DFT results

When BeCo₂SiY₂ (C2/m, no. 12) is calculated with r2SCAN meta-GGA, the largest atomic magnetic moment is 1.47 Bohr magnetons, the saturation magnetization is 0.00 T, the abs((N_↑ − N_↓)/(N_↑ + N_↓)) at EF is 0.00 % and the energy of the lowest non-ferromagnetic order relative to the ferromagnetic state is -29 meV per magnetic atom. When CoNbSi₂ (Pbam, no. 55) is calculated with r2SCAN meta-GGA (remark: the magnetic order is undecided), the largest atomic magnetic moment is 0.33 Bohr magnetons, the saturation magnetization is 0.05 T, the abs((N_↑ − N_↓)/(N_↑ + N_↓)) at EF is 17 % and the energy of the lowest non-ferromagnetic order relative to the ferromagnetic state is 2 meV per magnetic atom. We ran HSE06 hybrid DFT on LuS₆Y₃ (P2₁/m, no. 11) and found that its calculated smallest direct gap is 1.57 eV and its calculated electronic band gap Eg with SOC included is 1.50 eV. We ran G0W0@r2SCAN, before the exciton on ordered Sn₀.₇₅Ge₀.₂₅O₂ (Immm, no. 71) and found that its calculated G0W0 band gap without excitonic effects is 3.33 eV. We ran r2SCAN meta-GGA on a (041)-oriented surface of Ge₆NiSc₂ (Cmmm, no. 65) (no spin) and found that its surface energy per unit area is 1.06 J/m^2. We ran r2SCAN+rVV10 on CuInSiSe4 (I-4) and found that its crystal density is 5.03 g/cm³, its formation energy ΔEcp relative to the most competing phases is -2 meV atom⁻¹ and its cohesive energy (E_coh) is 3.73 eV atom⁻¹. When a (113)-oriented surface of Ir₂SbSnTaZr (P4̄m2, no. 115) is calculated with r2SCAN meta-GGA, the surface energy per unit area is 2.08 J/m^2. When La2Os (Pnma) (no spin) is calculated with r2SCAN meta-GGA, the crystal density is 8.43 g/cm³, the cohesive energy (E_coh) is 5.41 eV atom⁻¹ and the density of states at the Fermi level is 0.818 per eV per atom. We ran r2SCAN meta-GGA on N₃Ti₂Zr₂ (R3̄m, no. 166) and found that its formation energy from the elements is -1.70 eV atom⁻¹. When TlHf2AsSe2 (P-3m1) is calculated with r2SCAN+rVV10 (remark: with spin-orbit coupling), the formation energy ΔEcp relative to the most competing phases is 51 meV atom⁻¹. When a neutral N vacancy in Ti26Ta3Nb3N32 (R3m) is calculated with r2SCAN meta-GGA, the total magnetic moment change ΔM upon vacancy formation is 0.00 Bohr magnetons. When wadsleyite-type O₄SiZn₂ is calculated with r2SCAN meta-GGA, the net magnetization is 0.00 μB per atom. When Nb5SbSe3 (Cm) is calculated with r2SCAN+rVV10, the incompressibility is 120 GPa. When a (100)-oriented surface of AlMnO₁₆TaTi₅ (Cmm2, no. 35) (on: cation) is calculated with r2SCAN+U (remark: with the H2O split), the E_ads(H₂O) on a metal or metalloid ion is -1.30 eV. We ran r2SCAN+rVV10 on CdNa₂SnTe₄ (I4̄, no. 82) and found that its modulus of rigidity (G) is 4 GPa and its elastic modulus (E) is 11 GPa. When Cu₂HfI₆ (P1̄, no. 2) is calculated with r2SCAN+rVV10, the incompressibility is 14 GPa. When AlLa₂N₃ (C2/c, no. 15) is calculated with HSE06 hybrid DFT, the calculated smallest direct gap is 2.62 eV and the calculated electronic band gap Eg with SOC included is 2.57 eV. We ran r2SCAN meta-GGA on CoCu₂O₂S₂Sr₂ (I4/mmm, no. 139) and found that its crystal density is 5.38 g/cm³, its formation energy ΔEcp relative to the most competing phases is 65 meV atom⁻¹ and its cohesive energy (E_coh) is 4.64 eV atom⁻¹. We ran HSE06 hybrid DFT on Ga₁₄O₂₀S (P1̄, no. 2) and found that its formation energy from the elements is -1.87 eV atom⁻¹. We ran r2SCAN+rVV10 on F₁₆Ge₃MoO₂Te₃ (C2, no. 5) and found that its crystal density is 4.62 g/cm³ and its cohesive energy (E_coh) is 4.10 eV atom⁻¹. We ran HSE06+D3 on ClGaTe (Pca2₁, no. 29) and found that its calculated smallest direct gap is 3.38 eV, its calculated electronic band gap Eg with SOC included is 3.07 eV, its crystal density is 4.43 g/cm³ and its formation energy ΔEcp relative to the most competing phases is 25 meV atom⁻¹. As measured, ClGaTe (phase not stated) has a density of 4.17 g/cm³. When Na4MgMoN4 (I222) is calculated with r2SCAN meta-GGA, the net magnetization is 0.00 μB per atom. When a (012)-oriented surface of CoNi₃Si₄ (P2₁/m, no. 11) is calculated with r2SCAN meta-GGA, the adsorption energy E_ads of F at the r2SCAN level is -1.99 eV. We ran r2SCAN meta-GGA on Mg₃₂S₆Se₂₅Te (P3m1, no. 156) and found that its modulus of rigidity (G) is 18 GPa and its elastic modulus (E) is 48 GPa.